{"compound": "a-Al2O3 on a-InGaZn4O7", "system": "O atom (bonded to 3 Zn at 1.90 to 2.04 Å and 1 Sn at 2.09 Å; bonded to the added Sn; 6.2 Å into the amorphous InGaZn4O7 from the other interface) at Sn on Zn's site with added H (charge +3; 6.2 Å into the amorphous InGaZn4O7 from the interface) in a stack", "method": "HSE06 ΔSCF", "remark": "atoms' shifts narrowly missed their lab check; one small model of the interface; includes a wider rearrangement of the stack", "O 1s binding energy shift relative to the average inside the defect-free amorphous InGaZn4O7 [eV]": 1.46}
{"compound": "GaN", "system": "Li_Ga-Si_Ga, charge 0, spin 1/2, about Cs symmetry, nucleus: N with 4 Ga at 1.95 to 1.96 Å, 2.99 Å from the atom with the most spin, mean of 2 alike", "method": "PBEsol on HSE06 geometries", "isotropic hyperfine parameter A_iso of ¹⁴N [MHz]": 2.96, "nitrogen-14 anisotropic hyperfine parameter (A∥ − a)/2 [MHz]": 2.71, "e²Qq/h (¹⁴N) [MHz]": 0.26, "spin density integrated over the atom's Voronoi cell [electrons]": 0.051}
{"compound": "bare Mo(110) surface", "system": "gain peak (mostly the symmetric C-H stretch of CH3 bonded to Al) in the infrared difference spectrum (after less before, reacting groups only, field normal to the surface, 20 cm-1 line width) of the step AlMe3 → AlMe2* + Me*, A_cell = 1.1 nm²", "method": "r2SCAN+rVV10", "remark": "not checked against measurements; the product may have lower forms", "increase in IIR per cell, reported as one line of the same peak amplitude [km/mol]": 9.3}
{"compound": "wurtzite ZnO", "space_group": "P63mc", "system": "Pb on Zn's site, charge +1, spin 1/2, about C3v symmetry, nucleus: Zn with 4 O at 1.95 to 2.00 Å, 3.32 Å from the atom with the most spin, mean of 3 alike", "method": "DFT-HSE06", "⁶⁷Zn electric quadrupole coupling e²qQ/h [MHz]": 10.3, "EFG asymmetry parameter η": 0.32, "spin density integrated over the atom's Voronoi cell [electrons]": 0.001}
{"compound": "polar orthorhombic Hf0.5Zr0.5O2 (space group Pca2_1) with 6.25% of the cations replaced by La and 3.12% of the anions replaced by H", "system": "0 GPa, Hf15Zr15La2O62H2 quasirandom supercell, single configuration, single domain, 1-axis on the long axis, 3-axis on the polarization vector as defined from cubic fluorite", "method": "DFT-HSE06", "remark": "not checked against measurements", "elastic constant C44 [GPa]": 91, "elastic constant C55 [GPa]": 78, "elastic constant C66 [GPa]": 115}
{"compound": "Ca-doped wurtzite ZnO with Ca on 25% of cation sites", "system": "biaxially strained (-2%) (0001) film, single Zn36Ca12O48 SQS, coherent polarization reversal through the layered hexagonal phase", "method": "DFT-PBEsol", "remark": "the same calculation in r2SCAN+rVV10 missed its lab check; real films switch at far lower fields", "forward intrinsic coercive field (maximum-slope estimate from the switching path) [MV/cm]": 54.4, "intrinsic coercive field from the maximum slope of the switching path, backward [MV/cm]": 52.1}
{"compound": "rutile SnO2", "space_group": "P42/mnm", "system": "Mg on Sn's site, net spin 3 μB at charge +1 and 2 μB at charge 0", "method": "DD-r2SCAN", "remark": "the same atoms are lower as another defect; the spin is unsure; such values missed their lab check", "Eem for electron capture at q = +1 (vertical, if radiative) [eV]": 1.65, "vertical photoionization energy for hole emission from charge state +1 [eV]": 2.34}
{"compound": "monoclinic O2Zr", "space_group": "P21/c", "system": "point defect Tc_Zr, charge +2, spin 1/2, about C1 symmetry, nucleus: O with 1 Tc at 1.97 Å and 3 Zr at 2.23 to 2.38 Å, 1.97 Å from the atom with the most spin", "method": "DD-PBE0 on HSE06 geometries", "¹⁷O hyperfine coupling (Axx + Ayy + Azz)/3 [MHz]": -0.86, "anisotropic ¹⁷O hyperfine coupling constant b (A∥ = a + 2b) [MHz]": -6.56, "¹⁷O quadrupolar coupling constant CQ [MHz]": -4.94, "spin density integrated over the atom's Voronoi cell [electrons]": 0.025}
{"compound": "S_O near the interface of monolayer MoS2 capped with amorphous HfO2", "system": "5.5 Å from interface 2 in a-HfO2, coordinated by 3 Hf", "method": "HSE06+D3(BJ)", "remark": "one site in one model; one charge is only metastable; not converged with the cell's size; its depth differs with its charge; this method missed its lab check", "trap energy above the valence band of 1L MoS2, +2/+1 transition [eV]": 2.42, "ε(+2/+1) below the CBM of monolayer MoS2 [eV]": -0.30, "thermodynamic transition level ε(+2/+1) relative to the valence band maximum of amorphous HfO2 [eV]": 3.29, "CTL (+2/+1) depth below the a-HfO2 CBM [eV]": 2.26}
{"compound": "α-cristobalite SiO2(101) with 4.9 single silanols per nm²", "system": "band of the rock of CH3 bonded to C (mixed with the antisymmetric Hf-O stretch of O bonded to C and Hf; the 4th highest in wavenumber of 5 such; one mode per cell) at the reacting site after the step O-H* + Hf(OiPr)4 → O-Hf(OiPr)3* + iPrOH, 1.6 nm² cell", "method": "r2SCAN+rVV10", "remark": "the product may have lower forms", "relative weight of the specified vibration in the band [%]": 50}
{"compound": "diffusion of the pair of substitutional Cl and a vacancy on Al sites in bulk θ-CuAl2", "method": "DFT-r2SCAN", "remark": "this method missed its lab check", "activation barrier for migration [eV]": 1.22}
{"compound": "cyclopentadienyl(cyclo[CH2CH2CHCHCH2CHCHCH])Ir fragment on Ir(100)", "method": "r2SCAN+rVV10//rev-vdW-DF2", "remark": "the same calculation in rev-vdW-DF2 missed its lab check; an adsorbate's ring lies on the surface, and has nearly left its metal", "formation energy E_f with respect to solid iridium and gaseous CH4 and H2 [eV]": 10.81}
{"compound": "Al_C at a C dangling-bond site backed by three Si atoms near the SiO2/4H-SiC{0001} interface", "system": "depth 0.9 Å in the 4H-SiC, SiO2 on C-face (000-1), interface 2", "method": "DFT-HSE06", "remark": "one site in one model; its depth differs with its charge; this method missed its lab check", "thermodynamic transition level ε(0/-1) relative to the 4H-SiC valence band maximum [eV]": 2.67}
{"compound": "interstitial O near the interface of Si2N2O on Si(001)", "system": "0.6 Å into the Si from interface 2, bonded to 2 Si at charge 0, bonded to 2 Si at charge -2", "method": "HISS", "remark": "one site in one model; one charge is only metastable; the defect moves or rebonds away from this site; the same calculation in HSE06 missed its lab check", "Et − Ev (0/-1), Si [eV]": 4.68}
{"compound": "fluorinated monoclinic HfO2(-111), with 18.3 F per nm²", "system": "one impact of a neutral 5 eV O atom, incident along the normal, on a line that passes 1.14 Å from F 1.0 Å above the top and 1.30 Å from Hf 0.5 Å below the top, slab at 0 K", "method": "r2SCAN molecular dynamics", "remark": "not checked against measurements; one trajectory, not a mean", "z_top − z_O for the O that stays, relaxed, with z_top the host's highest atom [angstrom]": -0.9, "broken-bond count in the slab among the atoms that remain, after relaxation": 2, "number of bonds formed in the slab between the remaining atoms after relaxation": 0.00}
{"compound": "a-C:H network whose H atomic fraction is 36% (represented by C96H54)", "system": "reaction C-C + HBr → C-Br + H-C of one molecule with one C-C bond, at a 1.58 Å bond chosen as representative, where the C under attack is bound to 2 H and 2 C and the departing C to 1 H and 3 C, the latter's back bonds at 101°, 106° and 113° to the bond", "method": "r2SCAN+rVV10", "remark": "not checked against measurements; the glass is a bond-switching model", "energy of the molecular precursor state relative to the gas-phase molecule plus the empty glass [eV]": 0.77}
{"compound": "[Ce(C4H2O4)(H2O)8]⁺ in aqueous solution", "system": "capped square antiprismatic, doublet, ligand bound by 1 carboxyl O; ligand, in any protonation state: maleate", "method": "ωB97M-V/SMD//B3LYP-D4 with no outer waters", "energy of the highest occupied molecular orbital [eV]": -8.933, "E(LUMO) (may correspond to a diffuse state) [eV]": 0.314, "solvation free energy (continuum model) [kJ mol⁻¹]": -625.3, "dipole moment relative to the centre of mass [D]": 33.77}
{"compound": "amorphous Ga2O3", "system": "O atom (neighbours Ga at 1.81 Å (which has 4 O), Ga at 1.82 Å (5 O), Ga at 2.09 Å (6 O)), defect-free, quenched sample 8, 1 eV broadening, energy scale calibrated to ZnO's measured peak", "method": "r2SCAN with half a core hole", "remark": "such values missed their lab check; a learned potential made the glass", "O K-edge onset energy (σ = 0.25 Mb) [eV]": 532.56, "spectral centroid Ec of the oxygen K-edge absorption in the range 528 to 548 eV [eV]": 539.56, "O K-edge XANES peak energy (peak 1 of 3) [eV]": 535.0, "O K-edge NEXAFS peak energy (2nd peak out of 3) [eV]": 538.9, "O K-edge absorption peak energy (3rd of 3 peaks) [eV]": 543.4}
{"compound": "B2Ta", "space_group": "P6/mmm", "system": "Cd diffusing by the vacancy mechanism, replacing tantalum, with a tantalum-site vacancy as its partner", "method": "PBEsol on r2SCAN geometries", "remark": "not checked against measurements; a structure wasn't relaxed in its final electronic state", "solute–vacancy binding energy (positive = attractive) [eV]": 0.04}
{"compound": "K on Cu's site in amorphous Cu50Zr50", "system": "mean over sites", "method": "DFT-r2SCAN", "remark": "not checked against measurements; a learned potential made the glass", "substitutional defect formation energy (bulk K and bulk Cu reservoirs) [eV]": 4.23}
{"compound": "β-Si3N4(0001) with 6.0 NH2 and 6.0 NH per nm²", "system": "N atom (in a molecule with no bond to the surface; bonded to H, N and C; donating an H bond to N) of intact adsorbed benzotriazole, coverage 0.67 per nm²", "method": "r2SCAN on r2SCAN+rVV10 geometries", "Bader effective charge of nitrogen in the ground state [e]": -0.92, "atoms-in-molecules (AIM) charge on N with the core vacancy present and its charge counted [e]": -0.95, "core-hole-induced increase in the adsorbate's Bader electron count (overestimates CT)": 0.12}
{"compound": "amorphous In-Ga-Zn oxide (In:Ga:Zn = 2:1:1)", "system": "O atom (bonded to 3 In and 1 Ga; 3.38 Å from the defect) at an O vacancy holding one H (charge -1; as H on metal; the missing O was bonded to 1 In, 1 Ga and 1 Zn; nearest metals Zn at 1.5 Å, Ga at 1.8 Å, In at 2.0 Å, Ga at 2.7 Å and Zn at 3.5 Å)", "method": "HSE06 on r2SCAN geometries", "remark": "such values missed their lab check; a learned potential made the glass; the structure isn't a minimum in HSE06; it may ionize in a larger cell; metals trap two of the electrons, and in HSE06 such forms are almost never as stable as charge +1", "electric quadrupole coupling constant C_Q of the O-17 nucleus [MHz]": -2.49}
{"compound": "Cl_O defect in a-In-Ga-Zn-O with a cation ratio of In:Ga:Zn = 1:2:1", "system": "site: O, original neighbors: Ga 1.95 Å, Ga 1.98 Å, Zn 2.03 Å, In 2.16 Å", "method": "HISS", "remark": "a learned potential made the glass; not checked against measurements; one site in one model; may include the glass's own relaxation", "Fermi level, counted upwards from the conduction band minimum, at which the ion takes two electrons and parts into a neutral O vacancy and a distant ion (charge +1) [eV]": 0.28}
{"compound": "a-InGaZnO (In:Ga:Zn = 4:2:3)", "system": "In atom (bonded to 6 O; 3.83 Å from the defect) at an O vacancy (charge 0; the missing O was bonded to 2 In and 1 Zn; nearest metals In at 1.8 Å, Zn at 2.0 Å, In at 2.1 Å, In at 3.5 Å and Ga at 3.5 Å)", "method": "LAK on r2SCAN geometries", "remark": "such values missed their lab check, which had only other elements; a learned potential made the glass; the sign means little, as η is near 1", "C_Q(¹¹⁵In) [MHz]": -79}